With r²SCAN, we obtain for C in an interstitial position in ruthenium aluminide (Pm-3m, cubic) (p(CH4) = p(H2) = 1 bar, assuming no compound formation) (remark: not checked against measurements) a log10 of the carbon solubility (atoms per host atom) at 100 °C of -23.4, a log10 of the carbon solubility (atoms per host atom) at 400 °C of -10.6 and a log10 of the carbon solubility (atoms per host atom) at 800 °C of -4.4.

With PBEsol on rescaled r²SCAN geometries, we obtain for interstitial C in TiAl (P4/mmm) (under 1 bar each of CH4 and H2, if no compound forms) (remark: not checked against measurements; run without spin, though r2SCAN would give the crystal moments; beyond the dilute limit, so only a formal value) a log10 of the carbon solubility (atoms per host atom) at 100 °C of 2.8, a log10 of the carbon solubility (atoms per host atom) at 400 °C of 3.7 and a log10 of the carbon solubility (atoms per host atom) at 800 °C of 4.3.

With r²SCAN+rVV10 on rescaled r²SCAN geometries, we obtain for C in an interstitial position in rhodium aluminide (Pm-3m, cubic) (p(CH4) = p(H2) = 1 bar, assuming no compound formation) (remark: not checked against measurements) a log10 of the carbon solubility (atoms per host atom) at 100 °C of -67.3, a log10 of the carbon solubility (atoms per host atom) at 400 °C of -34.9 and a log10 of the carbon solubility (atoms per host atom) at 800 °C of -19.7.

Calculations on C in an interstitial position in trinickel aluminide (Pm-3m, cubic) (p(CH4) = p(H2) = 1 bar, assuming no compound formation) with RPBE on rescaled r²SCAN geometries (remark: not checked against measurements; run without spin, though r2SCAN would give the crystal moments; beyond the dilute limit, so only a formal value) yield a log10 of the carbon solubility (atoms per host atom) at 400 °C of -0.8 and a log10 of the carbon solubility (atoms per host atom) at 800 °C of 1.4.

With RPBE on rescaled r²SCAN geometries, we obtain for C in an interstitial position in titanium trialuminide (I4/mmm, tetragonal) (p(CH4) = p(H2) = 1 bar, assuming no compound formation) (remark: not checked against measurements; beyond the dilute limit, so only a formal value) a log10 of the carbon solubility (atoms per host atom) at 800 °C of -1.9.

With PBEsol on rescaled r²SCAN geometries, we obtain for interstitial C in Ru (P63/mmc) (under 1 bar each of CH4 and H2, if no compound forms) (remark: the same calculation in r2SCAN missed its lab check on heats of solution) a log10 of the carbon solubility (atoms per host atom) at 100 °C of -28.7, a log10 of the carbon solubility (atoms per host atom) at 400 °C of -13.6 and a log10 of the carbon solubility (atoms per host atom) at 800 °C of -6.4.

Calculations on the C–vacancy complex in palladium (Fm-3m, cubic) (equilibrium vacancies, 1 bar CH4 + 1 bar H2, compound formation excluded) with r²SCAN+rVV10 on rescaled r²SCAN geometries (remark: not checked against measurements; run without spin, though r2SCAN would give the crystal moments; a site further from the vacancy may bind it more) yield a log10 of the carbon solubility (atoms per host atom) at 100 °C of -28.2, a log10 of the carbon solubility (atoms per host atom) at 400 °C of -13.0 and a log10 of the carbon solubility (atoms per host atom) at 800 °C of -5.6.

With r²SCAN, we obtain for the C–vacancy complex in rhodium (Fm-3m, cubic) (equilibrium vacancies, 1 bar CH4 + 1 bar H2, compound formation excluded) (remark: not checked against measurements) a log10 of the carbon solubility (atoms per host atom) at 100 °C of -37.5, a log10 of the carbon solubility (atoms per host atom) at 400 °C of -18.1 and a log10 of the carbon solubility (atoms per host atom) at 800 °C of -8.8.

With PBEsol on rescaled r²SCAN geometries, we obtain for C in an interstitial position in tantalum (Im-3m, cubic) (p(CH4) = p(H2) = 1 bar, assuming no compound formation) (remark: the same calculation in r2SCAN missed its lab check on heats of solution; beyond the dilute limit, so only a formal value) a log10 of the carbon solubility (atoms per host atom) at 100 °C of 5.5, a log10 of the carbon solubility (atoms per host atom) at 400 °C of 5.5 and a log10 of the carbon solubility (atoms per host atom) at 800 °C of 5.8.

With r²SCAN, we obtain for interstitial C in Nb (Im-3m) (under 1 bar each of CH4 and H2, if no compound forms) (remark: this method missed its lab check on heats of solution; beyond the dilute limit, so only a formal value) a log10 of the carbon solubility (atoms per host atom) at 100 °C of 7.6, a log10 of the carbon solubility (atoms per host atom) at 400 °C of 6.7 and a log10 of the carbon solubility (atoms per host atom) at 800 °C of 6.6.

With r²SCAN+rVV10 on rescaled r²SCAN geometries, we obtain for interstitial C in TaN (P-6m2) (C takes a site of N and pushes that atom out, under 1 bar each of CH4 and H2, if no compound forms) (remark: not checked against measurements) a log10 of the carbon solubility (atoms per host atom) at 100 °C of -87.3, a log10 of the carbon solubility (atoms per host atom) at 400 °C of -45.8 and a log10 of the carbon solubility (atoms per host atom) at 800 °C of -26.3.

Calculations on C in an interstitial position in copper dialuminide (I4/mcm, tetragonal) (p(CH4) = p(H2) = 1 bar, assuming no compound formation) with PBEsol on rescaled r²SCAN geometries (remark: not checked against measurements) yield a log10 of the carbon solubility (atoms per host atom) at 100 °C of -25.9, a log10 of the carbon solubility (atoms per host atom) at 400 °C of -12.3 and a log10 of the carbon solubility (atoms per host atom) at 800 °C of -5.7.

Calculations on C in an interstitial position in Ni2Al3 intermetallic (P-3m1, trigonal) (p(CH4) = p(H2) = 1 bar, assuming no compound formation) with RPBE on rescaled r²SCAN geometries (remark: not checked against measurements) yield a log10 of the carbon solubility (atoms per host atom) at 100 °C of -45.3, a log10 of the carbon solubility (atoms per host atom) at 400 °C of -22.8 and a log10 of the carbon solubility (atoms per host atom) at 800 °C of -12.1.

Calculations on C in an interstitial position in platinum dialuminide (Fm-3m, cubic) (p(CH4) = p(H2) = 1 bar, assuming no compound formation) with r²SCAN (remark: not checked against measurements; a lower, broken-up form of the interstitial isn't counted) yield a log10 of the carbon solubility (atoms per host atom) at 100 °C of -44.1, a log10 of the carbon solubility (atoms per host atom) at 400 °C of -22.0 and a log10 of the carbon solubility (atoms per host atom) at 800 °C of -11.5.

With r²SCAN, we obtain for C in an interstitial position in purple plague (Fm-3m, cubic) (p(CH4) = p(H2) = 1 bar, assuming no compound formation) (remark: not checked against measurements) a log10 of the carbon solubility (atoms per host atom) at 100 °C of -49.9, a log10 of the carbon solubility (atoms per host atom) at 400 °C of -25.2 and a log10 of the carbon solubility (atoms per host atom) at 800 °C of -13.4.